{"formula": "(010) ordered Mg0.75Zn0.25O surface", "sg": "Cm", "case": "4.9 Å thin film", "xc": "r²SCAN+D3(BJ)", "ionization potential [eV]": 5.66}
{"formula": "(010) Bi2AgS3F surface", "sg": "P2_1/m", "case": "7.9 Å thin film", "xc": "HSEsol+SOC", "ionization potential [eV]": 5.83}
{"formula": "(100) CuGdO3 surface", "sg": "Pnma", "case": "6.2 Å thin film", "xc": "HISS", "ionization potential [eV]": 7.26}
{"formula": "BeHg2Te3", "sg": "Cmc21", "case": "(100) surface, 6.5 Å film", "xc": "DFT-PBEsol", "ionization potential [eV]": 5.20}
{"formula": "LiSrP", "sg": "P63/mmc", "case": "(11-20) surface, 4.3 Å film", "xc": "rVV10", "ionization potential [eV]": 2.86}
{"formula": "CdClI", "sg": "P2_1/m", "case": "ultrathin sheet, 3-layer", "xc": "HSE06+D3", "ionization potential [eV]": 7.06}
{"formula": "(010) Sn2BaRb2Se4 surface", "sg": "C2/m", "case": "8.5 Å thin film", "xc": "DFT-HSE06", "ionization potential [eV]": 4.17}
{"formula": "TiSrN2", "case": "(100) slab, ~10 Å thick", "xc": "DFT (LDA)", "ionization potential [eV]": 3.72}
{"formula": "VOCl", "sg": "Pmmn", "case": "sheet, 1 layer", "xc": "r²SCAN+D3(BJ)", "ionization potential [eV]": 5.75}
{"formula": "SrYAgSe3", "sg": "P21/m", "case": "(100) surface, 8.0 Å film", "xc": "TASK", "ionization potential [eV]": 5.64}
{"formula": "(10-10) RhLiRb2Br6 surface", "sg": "P-3m1", "case": "12.6 Å thin film", "xc": "TM", "ionization potential [eV]": 5.30}
{"formula": "(11-20) LaOH surface", "sg": "R-3m", "case": "4.0 Å thin film", "xc": "DFT-HSE06", "ionization potential [eV]": 5.23}
{"formula": "(11-20) AgYOSe surface", "sg": "R-3m", "case": "5.9 Å thin film", "xc": "r²SCAN+rVV10", "remark": "doubtful: the cells may differ in a second way, such as a distortion that only some of them made, so their differences needn't come from the stated change", "ionization potential [eV]": 4.99}
{"formula": "(100) SrO2 surface", "sg": "Immm", "case": "6.3 Å thin film", "xc": "HLE17", "ionization potential [eV]": 4.36}
{"formula": "(010) GaZnAgTe3 surface", "sg": "Cm", "case": "8.7 Å thin film", "xc": "DFT-r2SCAN", "ionization potential [eV]": 5.35}
{"formula": "(010) BiSn2SbSe5 surface", "sg": "Cm", "case": "5.8 Å thin film", "xc": "DFT-r2SCAN", "ionization potential [eV]": 4.82}